DFT results

Q: What does SevenNet-l3i5 (machine-learned potential) give for monoclinic KBa2BiO in C2/m, #12?
A: The volume is 32 Å³ per atom.

Task: estimate the SOGGA result for a Ni dopant on a Co site (14-fold site) in monoclinic Co5Al6 in C2/m, #12 (1 in 15).
Answer: density of states within about 0.4 eV of the Fermi level 0.467 states/eV per atom

Task: estimate the HSEsol result for the hexagonal Mg2Tl (10-10) surface in P-62m, #189 (21.1 Å film).
Answer: computed band gap 0.0 eV

Q: What does DFT-r2SCAN give for trigonal ordered In0.5Al0.5P0.5Sb0.5 in P3m1, #156?
A: The lattice constant a is 4.263 Å and the lattice constant c is 6.990 Å.